DFT results

Crystal & Symmetry & System & Method & Remark & Surface energy γ [J m⁻²] \\
\hline
V$_{5}$Mo(100) & C2/m, no. 12 & 11.0 Å thick film & r²SCAN+rVV10 & - & 3.31 \\
TaRh2Al & P4/mmm & (110) surface, 8.1 Å film & DFT (LDA) & doubtful: it includes the strain energy of another functional's geometry & 2.89 \\
rubidium hexachlorotellurate (Rb$_{2}$TeCl$_{6}$) & I4/m, no. 87 & (101) face, 5.9 Å thick film & DFT-PBEsol & - & 0.06 \\
Mg$_{4}$PtCu(100) & I422, no. 97 & 12.8 Å thick film & HSE12s & doubtful: it includes the strain energy of another functional's geometry & 1.12 \\
Cd4HgTe5 & I-4m2 & (100) surface, 6.9 Å film & rev-vdW-DF2 & doubtful: it includes the strain energy of another functional's geometry & 0.32 \\
Cd$_{2}$Hg$_{3}$S$_{2}$Te$_{3}$(11-20) & R3m, no. 160 & 6.6 Å thick film & DFT-HSE06 & doubtful: it includes the strain energy of another functional's geometry & 0.17 \\
BaCuAs(110) & I4$_{1}$md, no. 109 & 9.4 Å thick film & r²SCAN+SOC & doubtful: it includes the strain energy of another functional's geometry & 0.60 \\
Sr2SnO4 & Cmce & (110) surface, 13.0 Å film & WC & - & 1.21 \\
Y$_{7}$Pd$_{2}$Se$_{2}$(010) & Imm2, no. 44 & 15.2 Å thick film & DFT-PBEsol & - & 1.48 \\
Mn$_{3}$Ni(0001) & P6$_{3}$/mmc, no. 194 & 5.9 Å thick film & DFT-r2SCAN & - & 1.39 \\
AcTlSe2 & R-3m & (11-20) surface, 4.5 Å film & DFT-r2SCAN & - & 0.47 \\
PrAuAl(010) & Pnma, no. 62 & 4.5 Å thick film & DFT-PBEsol & - & 1.26 \\
Rb$_{2}$LiTiCl$_{6}$(10-10) & P-3m1, no. 164 & 12.1 Å thick film & DFT-r2SCAN & - & 0.12 \\
NbCoGe(001) & Pnma, no. 62 & 14.2 Å thick film & DFT-r2SCAN & - & 2.90 \\
Rb$_{2}$PdP$_{2}$(100) & Cmcm, no. 63 & 9.7 Å thick film & DFT-r2SCAN & - & 0.43 \\
Nb$_{2}$CuSi$_{2}$(100) & Immm, no. 71 & 5.5 Å thick film & DFT-HSE06 & doubtful: it includes the strain energy of another functional's geometry & 2.68 \\
PdNiZnIn(110) & F-43m, no. 216 & 6.5 Å thick film & vdW-DF-cx & doubtful: it includes the strain energy of another functional's geometry & 1.34 \\
Sc$_{3}$RhPd$_{2}$Ga$_{3}$(10-10) & P-62m, no. 189 & 6.3 Å thick film & DFT-r2SCAN & - & 1.72 \\
TiCo$_{3}$(0001) & R-3m, no. 166 & 18.4 Å thick film & DFT-r2SCAN & doubtful & 2.34 \\
Ca$_{2}$MgPt$_{2}$(100) & Immm, no. 71 & 6.4 Å thick film & DFT-r2SCAN & - & 1.09 \\
AgTaO3 & P4/mbm & (100) surface, 11.0 Å film & DFT-HSE06 & - & 0.86 \\
cesium dibromoiodide (CsIBr$_{2}$) & R-3m, no. 166 & (11-20) face, 9.6 Å thick film & r²SCAN+SOC & doubtful: it includes the strain energy of another functional's geometry & 0.09 \\
Pd$_{4}$P(110) & I4$_{1}$/a, no. 88 & 5.4 Å thick film & DFT-r2SCAN & - & 1.37 \\
Sc5Au4In & P4/mmm & (110) surface, 9.5 Å film & DFT-HSE06 & doubtful: it includes the strain energy of another functional's geometry & 1.19 \\
chromium dinitride (CrN$_{2}$) & P-6m2, no. 187 & (11-20) face, 9.4 Å thick film & TM & doubtful: it includes the strain energy of another functional's geometry & 2.99 \\
BeCdO$_{2}$(110) & I-42d, no. 122 & 8.2 Å thick film & PET-OMat-S+D3(BJ) (machine-learned potential) & - & 1.25 \\
V$_{3}$Ag$_{2}$(110) & I4/mmm, no. 139 & 4.2 Å thick film & DFT-PBEsol & - & 1.87 \\
LaMnSbO$_{6}$(11-20) & P312, no. 149 & 5.1 Å thick film & DFT-HSE06 & - & 1.15 \\
TaNb2WC4 & R3m & (11-20) surface, 7.8 Å film & HSEsol & doubtful: it includes the strain energy of another functional's geometry & 3.42 \\
Ti$_{3}$C$_{2}$N(010) & Immm, no. 71 & 8.5 Å thick film & r²SCAN-L & doubtful: it includes the strain energy of another functional's geometry & 1.57 \\
Ti5Se4 & I4/m & (110) surface, 20.3 Å film & HSE03 & doubtful: it includes the strain energy of another functional's geometry & 0.54 \\
Mg$_{4}$CuIn(010) & C2/c, no. 15 & 12.4 Å thick film & WC & doubtful: it includes the strain energy of another functional's geometry & 0.73 \\